Pd2 Ti3 Zr1 [Amm2]; LDA (VWN) (remark: doubtful: it includes the strain energy of another functional's geometry); Zr₂Pd–Ti₂Pd mixing energy (I4/mmm endmembers as reference): 30.51 meV/atom
Pd2 Ti1 Zr3 [Amm2]; LAK (remark: doubtful: it includes the strain energy of another functional's geometry); Zr₂Pd–Ti₂Pd mixing energy (I4/mmm endmembers as reference): 28.95 meV/atom
Pd1 Ti1 Zr1 [Cmcm]; DFT-LDA (remark: doubtful: it includes the strain energy of another functional's geometry); Zr₂Pd–Ti₂Pd mixing energy (I4/mmm endmembers as reference): 38.92 meV/atom